Simulation summary

Within r²SCAN+rVV10, Hf₂N₂S (0001) (P3̄m1) on a magnesium sulfide (100) (Fm3̄m) substrate, coincidence cell 2 is found to have a work of separation (WoS) of 0.556 J m-2, a shortest film–substrate distance of 2.27 Å and an interfacial dipole of 0.543 eV.
Within r²SCAN+rVV10, titanium nitride (100) (Fm3̄m) on a thorium tetrachloride (001) (I4₁/amd) substrate (remark: this method failed a lab check: work of separation) is found to have a work of separation (WoS) of 0.689 J m-2.
boron nitride (0001) (P6₃/mmc) on a cadmium diarsenide (100) (I4₁22) substrate was studied in r²SCAN+rVV10, where its work of separation (WoS) equals 0.295 J m-2, its shortest film–substrate distance equals 3.16 Å and its interfacial dipole equals -0.973 eV.
Within r²SCAN+rVV10, nickel (111) (Fm3̄m) on a strontium (0001) (P6₃/mmc) substrate is found to have a work of separation (WoS) of 2.52 J m-2, a shortest film–substrate distance of 2.85 Å and a work function of Ni minus that of Sr of 2.14 eV.
I41/amd Sn(101) on Fd-3m YIr2(111), fit 2 was studied in r²SCAN+rVV10, where its work of separation (WoS) equals 3.14 J m-2, its shortest film–substrate distance equals 2.55 Å and its work function of Sn minus that of YIr₂ equals 0.529 eV.
Within r²SCAN+rVV10, BaNbO₃ (110) (Pm3̄m) on a titanium monosilicide (001) (Pnma) substrate is found to have a work of separation (WoS) of 1.32 J m-2, a shortest film–substrate distance of 1.72 Å and a work function of BaNbO₃ minus that of TiSi of -0.802 eV.
Within r²SCAN+rVV10, rubidium fluoride (100) (Fm3̄m) on a barium titanate (100) (Amm2) substrate is found to have a work of separation (WoS) of 1.75 J m-2, a shortest film–substrate distance of 2.06 Å and an interfacial dipole of -2.69 eV.
Within r²SCAN+rVV10, ruthenium monosilicide (110) (P2₁3) on a silicon (110) (Fd3̄m) substrate is found to have a work of separation (WoS) of 3.07 J m-2, a shortest film–substrate distance of 2.25 Å and an interfacial dipole of 0.342 eV.
Within r²SCAN+rVV10, silver aluminum sulfide (103) (I4̄2d) on a copper indium sulfide (103) (I4̄2d) substrate is found to have a work of separation (WoS) of 1.78 J m-2, a shortest film–substrate distance of 2.27 Å and an interfacial dipole of 0.656 eV.
germanium dioxide (100) (P4₂/mnm) on a titanium dioxide (110) (P4₂/mnm) substrate, coincidence cell 3 was studied in r²SCAN+rVV10, where its work of separation (WoS) equals 0.399 J m-2, its shortest film–substrate distance equals 2.02 Å and its interfacial dipole equals 0.727 eV.
Within r²SCAN+rVV10, Co₂MnSi (110) (Fm3̄m) on a magnesium aluminate (110) (Fd3̄m) substrate (remark: this method failed a lab check: work of separation) is found to have a work of separation (WoS) of 1.49 J m-2.
P63mc ZnO(10-10) on Pmn21 Ag3AsS4(110) was studied in r²SCAN+rVV10, where its work of separation (WoS) equals 0.678 J m-2, its shortest film–substrate distance equals 2.23 Å and its interfacial dipole equals -0.122 eV.
zinc fluoride (100) (P4₂/mnm) on an alumina (011̄2) (R3̄c) substrate was studied in r²SCAN+rVV10, where its work of separation (WoS) equals 2.07 J m-2, its shortest film–substrate distance equals 1.73 Å and its interfacial dipole equals 1.46 eV.
YMg (100) (Pm3̄m) on an InGaP₂ (100) (P4̄m2) [zincblende (110)] substrate was studied in r²SCAN+rVV10 (remark: this method failed a lab check: work of separation), where its work of separation (WoS) equals 2.76 J m-2.
Within r²SCAN+rVV10, P4/mmm MnAl(201) on F-43m InSb(110) (remark: this method failed a lab check: work of separation) is found to have a work of separation (WoS) of 1.41 J m-2.
Ni₃Sn₄ (001) (C2/m) on a boron arsenide (110) (F4̄3m) substrate was studied in r²SCAN+rVV10 (remark: this method failed a lab check: work of separation), where its work of separation (WoS) equals 1.36 J m-2.
BaSiN₂ (010) (Cmce) on an aluminum antimonide (110) (F4̄3m) substrate was studied in r²SCAN+rVV10, where its work of separation (WoS) equals 0.403 J m-2, its shortest film–substrate distance equals 3.60 Å and its interfacial dipole equals -2.52 eV.
Within r²SCAN+rVV10, Fm-3m Pt(111) on P6/mmm BaAg5(0001) is found to have a work of separation (WoS) of 3.06 J m-2, a shortest film–substrate distance of 2.62 Å and a work function of Pt minus that of BaAg₅ of 2.78 eV.
Within r²SCAN+rVV10, ZrMo₂ (111) (Fd3̄m) on a platinum ditelluride (0001) (P3̄m1) substrate is found to have a work of separation (WoS) of 2.56 J m-2, a shortest film–substrate distance of 2.63 Å and a work function of ZrMo₂ minus that of PtTe₂ of -1.53 eV.
Within r²SCAN+rVV10, Sc₃InN (100) (Pm3̄m) on a Sr₄As₂O (001) (I4/mmm) substrate (remark: this method failed a lab check: work of separation) is found to have a work of separation (WoS) of 0.792 J m-2.
Pm-3m SrTl(110) on I4/mmm Sr2ZnN2(001) was studied in r²SCAN+rVV10 (remark: this method failed a lab check: work of separation), where its work of separation (WoS) equals 0.851 J m-2.
Zr₃Al₃C₅ (0001) (P6₃/mmc) on an arsenic (0001) (R3̄m) substrate was studied in r²SCAN+rVV10, where its work of separation (WoS) equals 1.65 J m-2, its shortest film–substrate distance equals 2.42 Å and its work function of Zr₃Al₃C₅ minus that of As equals -1.57 eV.
Within r²SCAN+rVV10, cadmium selenide (112̄0) (P6₃mc) on a rubidium hexachlorotellurate (100) (Fm3̄m) substrate, coincidence cell 2 is found to have a work of separation (WoS) of 0.238 J m-2, a shortest film–substrate distance of 2.72 Å and an interfacial dipole of 1.42 eV.
tungsten (110) (Im3̄m) on a silicon (110) (Fd3̄m) substrate was studied in r²SCAN+rVV10 (remark: this method failed a lab check: work of separation), where its work of separation (WoS) equals 4.17 J m-2.
chromium aluminum carbide (101̄0) (P6₃/mmc) on a barium bismuthate (010) (C2/m) substrate was studied in r²SCAN+rVV10 (remark: this method failed a lab check: work of separation), where its work of separation (WoS) equals 2.26 J m-2.
Within r²SCAN+rVV10, copper cadmium germanium sulfide (110) (Pmn2₁) on a zinc germanium nitride (100) (Pna2₁) substrate is found to have a work of separation (WoS) of 1.10 J m-2, a shortest film–substrate distance of 1.72 Å and an interfacial dipole of -0.605 eV.
Within r²SCAN+rVV10, Sr₄P₂O (001) (I4/mmm) on a silica (011̄1) (P3₂21) substrate is found to have a work of separation (WoS) of 1.28 J m-2, a shortest film–substrate distance of 2.19 Å and an interfacial dipole of -1.35 eV.
niobium diboride (101̄1) (P6/mmm) on a copper (110) (Fm3̄m) substrate, coincidence cell 4 was studied in r²SCAN+rVV10, where its work of separation (WoS) equals 2.83 J m-2, its shortest film–substrate distance equals 2.03 Å and its work function of NbB₂ minus that of Cu equals -0.132 eV.
Within r²SCAN+rVV10, NbIr₃ (111) (Pm3̄m) on a Pt₃Te₄ (0001) (R3̄m) substrate is found to have a work of separation (WoS) of 1.89 J m-2, a shortest film–substrate distance of 2.59 Å and a work function of NbIr₃ minus that of Pt₃Te₄ of 0.686 eV.
Within r²SCAN+rVV10, P63/mmc Tc(0001) on Pnma Li3PO4(100) (remark: this method failed a lab check: work of separation) is found to have a work of separation (WoS) of 0.775 J m-2.
Within r²SCAN+rVV10, MnPd (110) (P4/mmm) on an arsenic (0001) (R3̄m) substrate is found to have a work of separation (WoS) of 1.44 J m-2, a shortest film–substrate distance of 2.45 Å and a work function of MnPd minus that of As of -0.180 eV.
Pm-3m NiAl(110) on Fm-3m HfN(100) was studied in r²SCAN+rVV10, where its work of separation (WoS) equals 2.42 J m-2, its shortest film–substrate distance equals 1.99 Å and its work function of NiAl minus that of HfN equals 2.74 eV.